Formula & Symmetry & System & Method & Calculated band-gap energy [eV] \\
\hline
cubic SeF$_6$ & Im-3m & at 6 GPa & evGW0@r2SCAN & 10.63 \\
AlSiTe3 & C2/m & - & PBE0 & 2.36 \\
V4HfSiN2 & P-6m2 & - & r²SCAN & 0.00 \\
hexagonal Zr$_3$Ir$_2$RhGa$_3$ & P-62m & - & HSE06 & 0.00 \\
tetragonal K$_4$Cd$_4$As$_2$BiSb & I4mm & -2.4% biaxial strain in the (110) plane & r²SCAN & 0.30 \\
trigonal W$_2$MoO$_6$ & P-31m & - & HSE06 & 0.00 \\
Ag5Si & Amm2 & - & LDA & 0.00 \\
orthorhombic Sr$_3$LiPd$_3$ & Cmcm & - & HSE12s & 0.00 \\
tetragonal CrPt$_9$Ag$_2$ & P4/mmm & - & HISS & 0.00 \\
orthorhombic ordered Cd$_{0.875}$Hg$_{0.125}$Se$_{0.125}$Te$_{0.875}$ & Pmm2 & - & r²SCAN & 0.68 \\
monoclinic ordered Mg$_{0.4}$Cd$_{0.4}$Hg$_{0.2}$Te & Cm & -1% biaxial strain in the (001) plane & HSE06 & 1.75 \\
rhombohedral Li$_2$AgAsI$_6$ & R-3 & - & B3PW91 & 2.82 \\